DFT results

Calculations on CdO$_7$Zn$_6$ [#44] (on the lattice of MgZn6O7) with DFT-LDA yield a directionally averaged hole effective mass (harmonic mean) of 0.378 m_0.
With PBE+D3(BJ), we obtain for anti-K2NiF4-type Ca$_4$OSb$_2$ (+1.6% biaxial strain in the (001) plane, other dimensions held) a directionally averaged hole effective mass (harmonic mean) of 0.313 m_0, a strain energy of 5.129 meV/atom and an average in-plane normal stress (+ tensile, − compressive) of 1.958 GPa.
Calculations on C$_2$SiZr [#156] with WC yield a directionally averaged hole effective mass (harmonic mean) of 1.149 m_0.
With GGA-PBE, we obtain for SrCaPt3O8 [R3m] (-1.6% uniaxial strain along [11-20]) a directionally averaged hole effective mass (harmonic mean) of 2.732 m_0, a strain energy of 1.780 meV/atom and a uniaxial normal stress (compression negative) of -2.408 GPa.
With DFT-LDA, we obtain for AlIn$_3$N$_4$ [#8] (-2.25% biaxial strain in the (010) plane) (remark: doubtful) a directionally averaged hole effective mass (harmonic mean) of 0.431 m_0.
Calculations on O$_2$SSc$_2$ [#194] with GGA-PBE yield a directionally averaged hole effective mass (harmonic mean) of 0.898 m_0.
Calculations on Al$_2$GaP$_3$ [#119] (on the lattice of GaAl2As3) with r2SCAN meta-GGA yield a directionally averaged hole effective mass (harmonic mean) of 0.285 m_0, a G$_H$ of 48.99 GPa, an isotropic Young's modulus in the Voigt–Reuss–Hill (VRH) scheme of 112.6 GPa, an elastic stiffness coefficient c$_{11}$ of 125.1 GPa and an elastic stiffness coefficient c$_{12}$ of 6.95 GPa.
With optB88-vdW, we obtain for a sheet of W2Mo2S5Se3 (+1.2% uniaxial strain in its plane, at right angles to a shortest lattice vector) a directionally averaged hole effective mass (harmonic mean) of 2.639 m_0, a strain energy of 1.665 meV/atom and a σ$_{2D}$ (uniaxial, tensile positive) of 1.443 N/m.
Calculations on B$_4$NP$_3$ [#25] with r2SCAN meta-GGA yield a directionally averaged hole effective mass (harmonic mean) of 0.286 m_0.
Calculations on GaIn$_3$O$_6$ [#146] (-2.4% biaxial strain in the (0001) plane) with GGA-PBEsol (remark: doubtful) yield a directionally averaged hole effective mass (harmonic mean) of 2.359 m_0.
With vdW-DF-cx, we obtain for La4N2Te3 [Pnnm] a directionally averaged hole effective mass (harmonic mean) of 0.694 m_0.
Calculations on CdMg$_3$O$_6$Zn$_2$ [#8] (+2% biaxial strain in the (001) plane) with GGA-PBEsol (remark: doubtful) yield a directionally averaged hole effective mass (harmonic mean) of 0.981 m_0.
With LAK, we obtain for AsCa$_3$Sb [#25] (+2% biaxial strain in the (001) plane, other dimensions held) (remark: doubtful) a directionally averaged hole effective mass (harmonic mean) of 1.774 m_0.
With GGA-PBEsol, we obtain for GaNbO$_6$Pb$_2$ [#38] a directionally averaged hole effective mass (harmonic mean) of 0.542 m_0, a G$_H$ of 44.78 GPa and an isotropic Young's modulus in the Voigt–Reuss–Hill (VRH) scheme of 120.2 GPa.
Calculations on Al$_3$As$_3$Ga$_2$P$_2$ [#44] (-3% biaxial strain in the (100) plane) with GGA-PBE yield a directionally averaged hole effective mass (harmonic mean) of 0.238 m_0, a strain energy of 20.00 meV/atom and an average in-plane normal stress (+ tensile, − compressive) of -4.803 GPa.
With GGA-PBEsol, we obtain for AlGaInN$_3$ [#156] (remark: doubtful) a directionally averaged hole effective mass (harmonic mean) of 0.387 m_0.